- Sb at the Σ9 (221)[1-10] symmetric tilt grain boundary in fcc Cu, substituting on the most open Cu site, one solute atom per 0.77 nm²: DFT (r2SCAN) (remark: this method missed its lab check) segregation energy from substitutional solution in bulk copper (negative when the solute is bound) -0.33 eV